Computed values

Calculations on perovskite KTaO3 ((111) film at +2% biaxial strain, space group Cm, pseudocubic axes a ≤ b ≤ c) with PBEsol on r2SCAN+rVV10 geometries (remark: not checked against measurements) yield a mean O Born charge Z* parallel to a of -3.23 e, a mean Born effective charge Z*bb of O of -3.23 e and an average Born effective charge of O along the c axis of -3.18 e. With PBEsol on r2SCAN+rVV10 geometries, we obtain for Zn-doped rock-salt MgO (4 Zn replacing Mg in 16 formula units) (one quasi-random cell, stress-free, space group Fmm2, pseudocubic axes a ≤ b ≤ c) (remark: not checked against measurements) a mean O Born charge Z* parallel to a of -2.06 e, a mean Born effective charge Z*bb of O of -2.06 e and an average Born effective charge of O along the c axis of -2.06 e.